DFT results

[r2SCAN on HSE06 geometries] monoclinic hafnium(IV) oxide, substitutional In on the Hf site complexed with substitutional C on the O site (In_Hf–C_O), charge 0, spin 1/2, on the O site with 3 Hf at a mean 2.08 Å, about C1 symmetry, nucleus: O with 3 Hf at 2.05 to 2.10 Å, 2.82 Å from the atom with the most spin: e²qQ/h for ¹⁷O = -0.72 MHz, site spin magnetisation (Voronoi-cell integration) = 0.022 electrons
[r2SCAN on HSE06 geometries] beta-gallium sesquioxide [C2/m, monoclinic], substitutional Ag on the Ga site (Ag_Ga), charge -1, spin 1/2, on the Ga site with 6 O at a mean 2.00 Å, about C1 symmetry, nucleus: O with 3 Ga at 1.85 to 2.04 Å and 1 Ag at 2.25 Å, 2.25 Å from the atom with the most spin: e²qQ/h for ¹⁷O = -2.70 MHz, site spin magnetisation (Voronoi-cell integration) = 0.083 electrons